First-principles data

Task: estimate the PBEsol+D3(BJ) result for Sr5MgSe6 (C2/m).
Answer: calculated electronic band gap 2.2 eV

Q: What does rev-vdW-DF2 give for NaCuC2 (P4/mmm)?
A: The electron band mass is 0.35 mₑ.

Task: estimate the PBEsol result for Ta3Ti2 (I4/mmm).
Answer: elastic tensor component C33 193.5 GPa, elastic tensor component C44 32.90 GPa, intraband plasma frequency ωp (isotropic average) 6.356 eV, intraband plasma energy for polarisation parallel to the basal plane 6.758 eV, ħω_p,c 5.465 eV and orientationally averaged ρλ figure of merit 4.788 10⁻¹⁶ Ω m²

Task: estimate the mBEEF result for Sr3OS2 (P-3m1).
Answer: ΔEf -2.5 eV atom⁻¹